## cubic BN, Zn interstitial defect, in the lowest form on its migration path
r²SCAN results
remark: a rival form or path lies close; not checked against measurements
relaxation volume at charge +2, Fermi level at the top of the valence band: 16.0 Å3
relaxation volume in charge state +2 with the Fermi level at the conduction band minimum: 17.1 Å3

## amorphous In-Ga oxide (In:Ga = 1:1), O atom (bonded to 1 In and 2 Ga; 3.74 Å from the defect) (the higher in coupling of 2 such) at interstitial H (charge +1; as a hydroxyl; nearest metals Ga at 2.3 Å, Ga at 2.3 Å, Ga at 2.5 Å, Ga at 2.9 Å and In at 3.2 Å)
HSE06 on r2SCAN geometries results
remark: such values missed their lab check; a learned potential made the glass
¹⁷O quadrupolar coupling constant C_Q: 5.48 MHz

## gaseous Ni(CO)3(py)⁺, doublet, cation of: tricarbonyl(pyridine)nickel
ωB97X-D3(BJ) results
Hirshfeld partial charge on nickel: 0.13 e
lowest CO ligand charge (Hirshfeld): 0.16 e
most positive Hirshfeld charge on a single CO ligand: 0.18 e
Hirshfeld charge on the pyridine ligand: 0.35 e
Hirshfeld Nα − Nβ for the Ni atom: 0.92
lowest spin population on any one carbonyl ligand from Hirshfeld analysis: 0.01

## intermediate of the gas-phase reaction Hf(CH3O)3Cp + HOSiH2OSiH2OH → Hf(OSiH2OSiH2OH)(CH3O)3 + CpH, singlet, whose only reacting bonds are the old H-O and the new Hf-O and the new H-C; path: direct proton transfer from the second OH; second reactant: a molecular model of a pair of neighbouring silanols; surface modeled: silica
ωB97M-V//ωB97X-D3(BJ) results
remark: not checked against measurements
ΔH(298 K) relative to separated reactants: -75.0 kJ mol⁻¹

## α-cristobalite SiO2(101) with 4.9 F per nm², etch step (*O)2SiF2 + HF(g) + HF(g) → (*O)SiF3 + *OH + HF(g) (HF breaking the Si-O back bond, with a second HF as the proton's relay; once the site has reacted with 1 HF), 1.63 nm² cell
r2SCAN+rVV10 results
vacuum-aligned HOMO level of the starting slab: -9.26 eV
position of the slab's lowest empty level prior to reaction, with the vacuum level set to zero: -2.27 eV
Δμz per cell (TS − initial surface, z pointing out of the surface): -0.26 e Å

## wurtzite ZnO in P63mc, N interstitial defect, net spin 1 μB at charge +2 and 2 μB at charge +1, in a metastable form at charge +2
DD-r2SCAN results
remark: one charge is never the lowest (negative U)
(2+/+) level relative to the valence band maximum: 0.29 eV
(2+/+) level's depth below the conduction band minimum: 3.06 eV

## the reaction Al(CH3)3Br* → Al(CH3)3* + Br* on Al/Sc-terminated Al3Sc(111)
RPBE//rev-vdW-DF2 results
remark: this method puts whole depositions too far uphill; an adsorbate has partly split
energy change of the surface reaction, each species adsorbed on its own: -0.25 eV

## Si-I, C-Sb pair (C(i)–Sb(Si)), charge +1, Cs symmetry, local vibrational mode: the 2nd highest of 3, mainly a stretch of Si-C
HSE06 at r2SCAN's lattice results
vibrational wavenumber in the harmonic approximation using a cell with 64 sites and a single k point: 966 cm^-1

## OH-terminated m-HfO2(-111) (terminal OH: 2.3 nm⁻², bridging OH: 2.3 nm⁻²), surface O atom (bonded to 3 Hf, and to Hf of the adsorbate; 1.0 Å below the adsorbate-free surface's top heavy atom) beside the adsorbed product of the step O-H* + O-Hf(NEtMe)3* → (O)2Hf(NEtMe)2* + HNEtMe (earlier: Hf(NEtMe)4 binds at O-H and loses NEtMe as HNEtMe), coverage 0.76 per nm²
r2SCAN ΔSCF on r2SCAN+rVV10 geometries results
remark: its lab check passed, but had no case like this; the product may have lower forms
O 1s BE (vs. E_vac of the adsorbate-free surface, one-point calibration to experiment): 535.25 eV
O 1s binding energy shift relative to the substrate peak: 0.05 eV
initial-state part of BE(O 1s) − BE(substrate O 1s): 0.13 eV
final-state relaxation term in BE(O 1s) − BE(substrate O 1s): -0.08 eV

## aniline adsorbed on bare AlN(10-10), coverage 1.08 per nm², intact
r2SCAN+rVV10 results
minimum N-Al distance between adsorbate N and surface Al: 2.03 Å
minimum H···N distance of the N–H···N hydrogen bonds donated by the adsorbate: 1.97 Å
largest Δd(C-N) on adsorption: 0.045 Å
largest Δd(N-H) on adsorption: 0.042 Å
largest Δd(C-C) on adsorption: 0.014 Å

## Ru in P63/mmc, interstitial N at the coherent twin boundary on (10-11)
r²SCAN results
Bader charge of N at the lowest-energy site in the fault: -1.06 e
nearest-neighbour distance of N at the lowest-energy site in the fault: 1.908 Å
nitrogen Bader net charge away from the fault (bulk-like site): -1.13 e
distance between N and its closest neighboring atom, far from the fault: 1.999 Å
relaxation volume at a bulk-like site far from the fault plane: 8.0 Å3

## adatom of H on the Se face on free-standing monolayer MoSSe (Janus 2H)
rev-vdW-DF2 results
stable defect charge q (EF = midgap): 0.00 e

## beta-Si3N4, Au interstitial defect
G₀W₀@r2SCAN + r2SCAN relaxation energies results
remark: a lower state may be missing; spin-orbit coupling matters here, and is left out; less sure for a partly filled d or f shell; a charge may not be stable; the host's gap may be too narrow; not converged with the cell's size; not checked against measurements
(+/0) level relative to the valence band maximum: 3.49 eV
acceptor ionization energy (0/-): 3.66 eV

## P-substituted 4H-SiC (P63mc, 2.78% of C atoms replaced, dopant density 1.3×10²¹ cm⁻³), periodic array of neutral dopants, site beside 4 Si (hexagonal), at the undoped r2SCAN lattice, site symmetry 3m, no spin-orbit coupling
r²SCAN results
remark: not checked against measurements; another form is close in energy, and other methods may prefer it
doping-induced valence band edge shift (aligned at the host cores): 0.004 eV
retained spectral weight at the valence band maximum (VBM): 97 %
projection of the VBM state onto P: 5.0 %
host-core-aligned shift of the conduction band minimum (CBM) with doping: -0.132 eV
unfolded spectral weight of the conduction band minimum: 98 %
P-projected weight of the conduction-band edge: 2.9 %

## clean W(100) surface, one impact of a neutral 8 eV He atom, incident along the normal, on a line that passes 1.18 Å from W at the top and 1.37 Å from W 1.5 Å below the top, slab at 0 K, at the moment of the greatest force on the projectile
r2SCAN molecular dynamics results
remark: one trajectory, not a mean
force felt by the impacting particle: 14.9 eV/Å
distance between the projectile and the nearest W atom: 1.38 Å
projectile depth below the topmost host atom (negative if above): 0.13 Å
E_kin of the projectile: 1.19 eV

## a 5-layer stack of WS2 in AbA BcB CaC AbA BaB stacking, sites lettered from the bottom, anions in capitals
rev-vdW-DF2 with spin-orbit coupling results
remark: not checked against measurements
conduction band minimum at 0.53 of the way along Γ–K relative to the top vacuum level: -4.484 eV
fraction of the CBM state localized on layer 1 from the bottom: 33 %
fraction of the CBM state localized on layer 2 from the bottom: 39 %
fraction of the CBM state localized on layer 3 from the bottom: 20 %
fraction of the CBM state localized on layer 4 from the bottom: 6 %
fraction of the CBM state localized on layer 5 from the bottom: 1 %

## gaseous NiCl2(SMe2), name: dichloro(dimethyl sulfide)nickel
B2GP-PLYP-D3(BJ)//ωB97X-D3(BJ) results
remark: not checked against measurements; a ground state's spin is unsure
adiabatic ionization potential: 9.45 eV

## isolated neutral Li–Sc atom pair, lowest electronic state found, the interaction energy over the bare nuclei's repulsion
scalar-relativistic r2SCAN results
remark: not checked against measurements
Coulomb screening function at an internuclear distance of 0.07 Å: 0.626
Coulomb screening function at an internuclear distance of 0.1 Å: 0.531
Coulomb screening function at an internuclear distance of 0.125 Å: 0.469
Coulomb screening function at an internuclear distance of 0.15 Å: 0.419
Coulomb screening function at an internuclear distance of 0.2 Å: 0.341
Coulomb screening function at an internuclear distance of 0.25 Å: 0.278

## process NiH2(g) + e⁻ → NiH(g) + H⁺(g) + 2e⁻
B2GP-PLYP-D3(BJ)//ωB97X-D3(BJ) results
remark: not checked against measurements; a ground state's spin is unsure; spin-contaminated
thermochemical threshold at 0 K: 15.78 eV

## O site occupied by N in a stack of amorphous HfO2 between two W(110) contacts with an extra 6.2 O per nm², 1.3 Å from the electrode's outer plane at interface 1, at a site bonded to 1 Hf + 2 W, 8.8×10¹³ per cm²
r²SCAN results
remark: one site in one model; not checked against measurements
defect formation energy at the electrode Fermi level, referenced to N2 and O2 molecules: 2.08 eV

## reaction AlH2(Me-amd)* → AlH2* + Me-amd* on Al-terminated θ-CuAl2(001), Me-amd: N,N'-dimethylacetamidinate
harmonic transition-state theory on optB88-vdW//rev-vdW-DF2 results
remark: the same calculation in rev-vdW-DF2 missed its lab check on barriers; DFT didn't follow the whole path
log10 k_fwd (s⁻¹) at 200 °C: 7.5
log10 k_fwd (s⁻¹) at 300 °C: 8.8
log10 k_fwd (s⁻¹) at 400 °C: 9.7
log10 of the reverse rate constant in s⁻¹ at 300 °C, per site at unit coverages: 8.5
log10 of the reactive sticking coefficient at 300 °C: 0.0

## Zr at the Cu/TiN coincidence phase boundary with (111) planes facing each other and N-terminated TiN, one solute atom per 0.66 nm², matched at 4:3 surface cells, rotated by 30°, TiN strained by -2.4% and -2.4%
RPBE results
remark: the same calculation in r2SCAN missed its lab check; an idealized interface, with no sites tried inside the TiN; the two sides sheared, so it depends on the coverage
solute-induced change in the work of separation per solute atom in the Rice-Wang model, solute on the Cu side after fracture (negative = embrittling): 2.79 eV

## gas-phase reaction SeHI → SeH + I
ωB97M(2)//PBE0-D3(BJ) results
remark: spin-orbit coupling is treated only roughly
bond dissociation enthalpy at 298 K: 168.3 kJ mol⁻¹

## gas-phase dissociative ionization e⁻ + SeH(SiMe3) → Se(SiMe3) + H⁺ + 2 e⁻
r2SCAN-D4//ωB97X-D3(BJ) results
remark: not checked against measurements
thermochemical threshold at 0 K: 16.84 eV

## Nb,N-codoped polar orthorhombic Hf0.5Zr0.5O2 (Pca2₁) with Nb on 12.5% of cation sites and N on 6.25% of anion sites, stress-free, one quasi-random Hf14Zr14Nb4O60N4 cell, single domain, axis 1 the long one and 3 along the polarization as counted from fluorite
r²SCAN results
remark: not checked against measurements
e33: -1.29 C m⁻²
e31: -2.44 C m⁻²
e32: -1.90 C m⁻²
e15: -0.45 C m⁻²
e24: 0.78 C m⁻²

## second transition state of Si-O bond rupture in the wet etching of SiO2 by aqueous H2PO4⁻ (cluster model SiF3-OSi(OH)3), 3 further explicit waters, etchant at 1 mol/L, associative path; at this point: Si-O forms
ωB97M-V/SMD//B3LYP-D4 results
Wiberg index of the scissile Si–O bond to the leaving group: 0.66
central Si atomic charge (IAO): 2.00 e
net atomic charge of the leaving O from IAO population analysis: -1.03 e
Wiberg bond order of the Si–O bond being formed: 0.07

## surface reaction Al(CH3CH(CH2)CH3)3F(ads) + TaF4(ads) → Al(CH3CH(CH2)CH3)2F(ads) + Ta(CH3CH(CH2)CH3)F4(ads) on Al3Ta(110) with Al termination
RPBE//rev-vdW-DF2 results
remark: the barrier may be too low, as DFT didn't follow the whole path
ETS − EIS, with the reactants adsorbed separately as the initial state: 1.51 eV

## wurtzite GaN with La on 33.3% of the cation sites, (0001) film at +2% biaxial strain, one quasi-random Ga32La16N48 cell, single domain
r2SCAN+rVV10 results
remark: not checked against measurements
stiffness coefficient C11: 167 GPa
stiffness coefficient C12: 96 GPa
stiffness coefficient C13: 96 GPa
stiffness coefficient C33: 177 GPa
stiffness coefficient C44: 41 GPa

## complexation reaction [YF2(H2O)6]⁺ + F⁻ → [YF3(H2O)4] + 2 H2O in water
DLPNO-CCSD(T)/CBS//B3LYP-D4 plus ωB97M-V/SMD solvation with no outer waters results
remark: the same calculation in ωB97M-V/SMD missed its lab check; the method's mean absolute error on like measurements is 9.5 log units
decadic logarithm of the complexation constant at 25 °C: 16.8

## surface reaction RuF2* + H* → RuF* + HF* on the Al-terminated RuAl(100) surface
harmonic transition-state theory on optB88-vdW//rev-vdW-DF2 results
remark: the same calculation in rev-vdW-DF2 missed its lab check on barriers; only an estimate, as no saddle converged
base-10 logarithm of the per-site forward rate constant in s⁻¹ at 200 °C and unit coverages: -5.0
base-10 logarithm of the per-site forward rate constant in s⁻¹ at 300 °C and unit coverages: -1.7
base-10 logarithm of the per-site forward rate constant in s⁻¹ at 400 °C and unit coverages: 0.7
log10 of the reverse rate constant in s⁻¹ at 300 °C, per site at unit coverages: 11.7

## hexagonal ZnO (P63mc) with Ge substituting for 2.78% of the Zn atoms (1.2×10²¹ cm⁻³), periodic array of neutral dopants, at the undoped r2SCAN lattice, no spin-orbit coupling
TASK on r2SCAN geometries results
remark: the same calculation in HSE06 missed its lab check
conductivity effective mass along c (pristine host, rigid-band model, same electron density): 0.528 mₑ
conductivity effective mass perpendicular to c (pristine host, rigid-band model, same electron density): 0.550 mₑ

## TiSi(011) surface in Pnma, outer planes as cut: Si2/Ti2/Ti2/Si2 at depths of 0.0/0.8/1.5/2.3 Å, axes: 6.5 × 3.6 × 5.0 Å
r2SCAN+rVV10//rev-vdW-DF2 results
remark: not checked against measurements
work function φ: 4.6 eV